| crystal | space group | method | EFG V_zz (Sr) [×10²¹ V/m²] | η_Q(Sr) | magnitude of the Sr quadrupole coupling constant [MHz] | highest NQR transition frequency for Sr [MHz] | EFG V_zz (Y) [×10²¹ V/m²] | η_Q(Y) |
|---|---|---|---|---|---|---|---|---|
| strontium lanthanum yttrium telluride SrLa3Y2Te6 | C2/m | r2SCAN+rVV10 | 0.82 | 0.25 | 6.01 | 0.997 | -0.67 | 0.06 |